First-principles data

- HgZnSTe (space group R3m, No. 160), under an applied pressure of 2 GPa: LDA lowest zone-centre optic mode frequency (negative when imaginary) 23.47 cm⁻¹
- LiCa₄GaAs₄ (space group Cm, No. 8), +0.8% [001] uniaxial strain: PET-OMat-S (machine-learned potential) lowest zone-centre optic mode frequency (negative when imaginary) 78.06 cm⁻¹
- Pb2YBiO6 (space group P4/mmm): SevenNet-0 (machine-learned potential) lowest zone-centre optic mode frequency (negative when imaginary) -158.7 cm⁻¹
- AgAlSSe (space group R3m, No. 160), (0001) plane strained biaxially by -3%: revPBE+D3(BJ) lowest zone-centre optic mode frequency (negative when imaginary) 19.84 cm⁻¹
- wurtzite BeO (space group P63mc), +1.5% uniaxial strain along [0001]: GGA-PBEsol lowest zone-centre optic mode frequency (negative when imaginary) 319.5 cm⁻¹, mean high-frequency relative permittivity 3.129; vs expt.: unstrained BeO (P63mc): electronic permittivity 2.93 (infrared Lorentz oscillator parameter)
- MgYAuIn (space group F-43m): PET-OMat-S (machine-learned potential) lowest zone-centre optic mode frequency (negative when imaginary) 58.50 cm⁻¹
- Na4HgSb2 (space group R-3m): GGA-PBEsol lowest zone-centre optic mode frequency (negative when imaginary) -25.28 cm⁻¹
- YHf₂Nb (space group Pmm2, No. 25): PET-OMat-S (machine-learned potential) lowest zone-centre optic mode frequency (negative when imaginary) -38.34 cm⁻¹
- chalcopyrite beryllium silicon nitride, +2.4% strain along [001], no Poisson relaxation: GGA-PBE lowest zone-centre optic mode frequency (negative when imaginary) 430.6 cm⁻¹, mean high-frequency relative permittivity 4.610, isotropically averaged refractive index n(λ → ∞) 2.147, optical anisotropy Δn (ne − no) 0.021
- chalcopyrite copper gallium diselenide, under an applied pressure of 2 GPa: GGA-PBE lowest zone-centre optic mode frequency (negative when imaginary) 61.66 cm⁻¹
- SiSeH₂ (space group P4/mmm, No. 123): PET-OMAD-S (machine-learned potential) lowest zone-centre optic mode frequency (negative when imaginary) 44.94 cm⁻¹
- Ge₂CO₂ (space group I4̄m2, No. 119), (001) plane strained biaxially by -0.5%: PBE+D3(BJ) lowest zone-centre optic mode frequency (negative when imaginary) 160.7 cm⁻¹, mean high-frequency relative permittivity 4.957
- Sc₂RuAlO₆ (space group P4/mmm, No. 123): SevenNet-l3i5 (machine-learned potential) lowest zone-centre optic mode frequency (negative when imaginary) -307.7 cm⁻¹
- Pd4In (space group P-6m2): PET-OMat-S (machine-learned potential) lowest zone-centre optic mode frequency (negative when imaginary) 27.42 cm⁻¹
- CsRbSn₂I₆ (space group P4/mmm, No. 123): PET-OMat-S (machine-learned potential) lowest zone-centre optic mode frequency (negative when imaginary) -25.58 cm⁻¹
- Li₄PCl (space group R3̄m, No. 166), (0001) plane strained biaxially by -1.5%: GGA-PBEsol lowest zone-centre optic mode frequency (negative when imaginary) 71.59 cm⁻¹
- SbNbO₄ (space group Cmmm, No. 65), under an applied pressure of 12 GPa: LDA lowest zone-centre optic mode frequency (negative when imaginary) -142.3 cm⁻¹
- PbAl2SnO6 (space group P-3m1): SevenNet-l3i5 (machine-learned potential) lowest zone-centre optic mode frequency (negative when imaginary) 49.09 cm⁻¹
- rutile TiO2 (space group P42/mnm): r²SCAN (remark: doubtful: two programs disagree under PBEsol) lowest zone-centre optic mode frequency (negative when imaginary) 76.91 cm⁻¹
- CdZnW₂O₈ (space group P2, No. 3): GGA-PBE lowest zone-centre optic mode frequency (negative when imaginary) 63.93 cm⁻¹
- MgAs₂O₅ (space group Cmcm, No. 63): MACE-MPA-0 (machine-learned potential) lowest zone-centre optic mode frequency (negative when imaginary) -163.9 cm⁻¹
- Fe2CoPd3Ni2 (space group Pmmm): EAM (force field) lowest zone-centre optic mode frequency (negative when imaginary) 108.1 cm⁻¹
- SiCO₄ (space group Cmmm, No. 65): SevenNet-l3i5+D3(BJ) (machine-learned potential) (remark: doubtful: it relaxed to a cell whose proportions differ from the given one's by over 8%) lowest zone-centre optic mode frequency (negative when imaginary) -176.2 cm⁻¹
- zirconium diselenide (space group P3̄m1, No. 164), +2% strain along [11̄00], no Poisson relaxation: MACE-MPA-0+D3(BJ) (machine-learned potential) lowest zone-centre optic mode frequency (negative when imaginary) 122.2 cm⁻¹